compound; symmetry; theory; average hole effective mass (HSE06) [m₀]
AgCuIn2Te2Se2; C2; HSE06 with spin-orbit coupling where it matters, averaged at 300 K, over all directions; 0.45